Computed values

Formula	Case	Method	Remark	Spin-spin contribution to the zero-field splitting D [MHz]	Absolute value of the rhombic ZFS parameter E (spin-spin part) [MHz]
3C-SiC	Mg_Si, 3C polytype, q = +1, S = 3/2, ~Td	DD-PBE0 on HSE06 geometries	such values missed their lab check; not corrected for spin contamination; values under 150 MHz may be the supercell's	0.00	0.00